Calculated properties

We ran MACE-MPA-0 (machine-learned potential) on the (001) surface of BaSnCuSe3 (P21/m) (8.6 Å film) (remark: doubtful: the cells may differ in a second way, such as a distortion that only some of them made, so their differences needn't come from the stated change) and found that its specific surface energy is 0.3 J m⁻².